[r2SCAN+U] Ba2NiOsO6 (P-3m1): calculated energy gap = 0.00 eV
[r²SCAN] LiYPd2P2 (P-3m1): calculated energy gap = 0.00 eV
[HSE06] Na3MoBr7 (Cm): calculated energy gap = 1.45 eV
[HSE06] TbTmCu2O2Se2 (P4mm) (remark: 4f levels left out): calculated energy gap = 2.35 eV